According to DFT-PBEsol, Zr2Ru [P-3m1] (on the lattice of Ta2Ru) has a lowest zone-centre optic mode frequency (negative when imaginary) of 126.0 1/cm. According to HSEsol+SOC, BaCaIr$_2$Ge$_6$ [Amm2, #38] (pressurized to 9 GPa) has a cell volume per atom of 18.3 A^3/atom. At the DFT-HSE06 level, LaCo$_2$PtAl$_2$ [Cccm, #66] shows a cell volume per atom of 16.1 A^3/atom. At the mBEEF level, BTeF [Amm2, #38] shows a conduction-band effective mass of 0.61 m_e. According to TASK, AgCu$_2$AsO$_4$ [I$\bar{4}$2m, #121] has a density of states within about 0.2 eV of the Fermi energy of 0.622 states/eV per atom. According to DFT-PBEsol, vacancy-ordered double perovskite cesium hexachlorogermanate [Fm$\bar{3}$m, #225] has a formation enthalpy of -1.49 eV per atom. Experiment gives Cs2GeCl6 (Fm-3m) a formation enthalpy of -1451 kJ/mol, or -1.671 eV/atom (single crystal, 298 K). According to HISS+SOC, Ca2LaYZn2 [Pm] has a theoretical bandgap energy of 0.00 eV. According to DFT (LDA), Ta$_2$NbSb [Ama2, #40] has a density of states within about 0.2 eV of the Fermi energy of 0.471 states/eV per atom.